DFT results

tetragonal LaCoIrGe2 [I-4m2, tetragonal] was studied in GAM (remark: doubtful: it includes the strain energy of another functional's geometry), where its formation energy equals -0.43 eV/atom.
Ba2TaS2Se2 [I4/mmm] was studied in r2SCAN, where its formation energy equals -1.88 eV/atom.
Within PBEsol, rhombohedral Y4PdCu2Zn [R-3m, rhombohedral] is found to have a formation energy of -0.42 eV/atom.
orthorhombic Fe12Al3Ga [Imm2, orthorhombic] was studied in PBEsol, where its formation energy equals -0.16 eV/atom.
Within PBEsol, orthorhombic Mg3Ag3Zn2 [Immm, orthorhombic] is found to have a formation energy of -0.17 eV/atom.
Within r²SCAN+rVV10, trigonal CdHgTe2 [P3m1, trigonal] (remark: doubtful: it includes the strain energy of another functional's geometry) is found to have a formation energy of -0.32 eV/atom.
tetragonal PrCoGe [P4/nmm, tetragonal] was studied in PBEsol, where its formation energy equals -0.61 eV/atom.
Within LDA, cubic Cs2NaTiCl6 [Fm-3m, cubic] (remark: doubtful: it includes the strain energy of another functional's geometry) is found to have a formation energy of -2.22 eV/atom.
Within HSE06, tetragonal V4W3Cr [P4/mmm, tetragonal] (remark: doubtful: it includes the strain energy of another functional's geometry) is found to have a formation energy of 0.06 eV/atom.
Within r²SCAN+SOC, cubic Ba3Pd4Zn4 [I-43m, cubic] is found to have a formation energy of -0.51 eV/atom.
Within LDA, tetragonal LiCd2GaS4 [I-42m, tetragonal] (remark: doubtful: it includes the strain energy of another functional's geometry) is found to have a formation energy of -0.89 eV/atom.
Within HSE06, tetragonal NaAgC2 [P4/mmm, tetragonal] is found to have a formation energy of 0.39 eV/atom.
Within r2SCAN, SrCa2Au3 [P4/mmm] is found to have a formation energy of -0.80 eV/atom.
Within r2SCAN, trigonal AlB3P2As2 [P3m1, trigonal] is found to have a formation energy of -0.15 eV/atom.
Within vdW-DF3-opt2, CsPtF6 [R-3m] (remark: doubtful: it includes the strain energy of another functional's geometry) is found to have a formation energy of -1.83 eV/atom.
Within r2SCAN, tetragonal SnGeS4 [I-4, tetragonal] is found to have a formation energy of -0.42 eV/atom.
Within r²SCAN+rVV10, monoclinic InAlSe2 [C2/c, monoclinic] is found to have a formation energy of -0.79 eV/atom.
Within LDA, tetragonal Ti2Ga3 [P4/m, tetragonal] (remark: doubtful: it includes the strain energy of another functional's geometry) is found to have a formation energy of -0.53 eV/atom.
Within PBEsol, monoclinic Co8Si3Ge [Pm, monoclinic] is found to have a formation energy of -0.45 eV/atom.
Within r²SCAN+D3(BJ), monoclinic HfZrCl8 [P2, monoclinic] is found to have a formation energy of -2.15 eV/atom.
Within MACE-MPA-0 (machine-learned potential), monoclinic La2PtPdAsP [Cm, monoclinic] is found to have a formation energy of -1.33 eV/atom.
Au5Cu6Zn [Immm] was studied in vdW-DF2 (remark: doubtful: it includes the strain energy of another functional's geometry), where its formation energy equals 0.08 eV/atom.
orthorhombic BaSe3 [Cmcm, orthorhombic] was studied in PET-OMat-S (machine-learned potential), where its formation energy equals -0.99 eV/atom.
Within r2SCAN, Hf2TiN2 [C2/m] is found to have a formation energy of -1.68 eV/atom.